Computed values

## tetragonal (P42/nmc) Hf0.5Zr0.5O2 with Sr on 3.12% of the cation sites and compensating vacancies on 1.56% of the O sites, clamped to the polar phase's (111) plane at 0% biaxial strain, in its own lowest orientation, one quasi-random Zr16Hf15SrO63 cell
r2SCAN+rVV10 results
mean Bader charge of Zr: 2.69 e